First-principles data

* wurtzite-phase Al₀.₆₇Sc₀.₃₃N(0001) layer between two iridium (111) contacts held at the same potential, 8 cation planes thick, ordered alloy with zigzag chains of the rarer cation, fcc Ir strained to fit the film, abrupt single-domain model, polarized from bottom to top, with one N vacancy in the outermost layer at the top interface, one per 55 Å², neutral cell: r²SCAN+rVV10 (remark: not checked against measurements) E_f(vacancy) (vs. N₂ at 0 K, uncorrected) 2.38 eV, defect-induced change in total Bader electron population of the bottom electrode's host atoms 0.06, excess Bader electron count due to the defect, summed over the top electrode's own atoms 1.41